Q: What does DFT-PBEsol give for the CoCuTe4(001) surface in P21/c (12.7 Å thick)?
A: The average DOS within approximately ±0.2 eV of the Fermi level is 0.588 states/eV per atom.

Q: What does DFT-PBEsol give for the (100) surface of CuSnO2 in I4mm (3.8 Å film)?
A: The average DOS within approximately ±0.2 eV of the Fermi level is 0.221 states/eV per atom and the maximum local spin moment is 0.000 μ_B.

Q: What does DFT (LDA) give for a sheet of MoReS4 in Cm (1 layer)?
A: The average DOS within approximately ±0.2 eV of the Fermi level is 0.507 states/eV per atom.

Task: estimate the DFT-PBE result for the Zr2N(001) surface in P42/mnm (8.2 Å thick).
Answer: average DOS within approximately ±0.2 eV of the Fermi level 0.844 states/eV per atom

Q: What does DFT (LDA) give for the D019 NbCo3(0001) surface (8.3 Å thick)?
A: The average DOS within approximately ±0.2 eV of the Fermi level is 1.873 states/eV per atom.

Q: What does DFT (LDA) give for the HfWO4(010) surface in Cmmm (3.5 Å thick)?
A: The average DOS within approximately ±0.2 eV of the Fermi level is 0.521 states/eV per atom.

Task: estimate the DFT-PBE result for the Ir2B3(100) surface in C2/m (10.5 Å thick).
Answer: average DOS within approximately ±0.2 eV of the Fermi level 0.268 states/eV per atom

Q: What does RPBE give for the (110) surface of TaWMo in Fmm2 (3.9 Å film)?
A: The average DOS within approximately ±0.2 eV of the Fermi level is 1.209 states/eV per atom.